## In2Al2PAs3 (space group Pmm2)
MACE-MPA-0+D3(BJ) (machine-learned potential) results
heat of formation: -0.3 eV per atom

## Ta2NiS5 (space group Cmcm), +0.5% biaxial strain in the (010) plane
PBE+D3(BJ) results
remark: doubtful: the k-mesh, or the interpolation on it, may be too coarse
minimum optical phonon frequency ω_min at the Γ point (imaginary modes negative): -83.80 cm⁻¹

## Ga4AlP2As3 (space group I-4m2)
DFT-PBEsol results
heat of formation: -0.4 eV per atom

## BaMgHfZrO6 (space group I-4)
DFT-r2SCAN results
V/N: 13 Å3/atom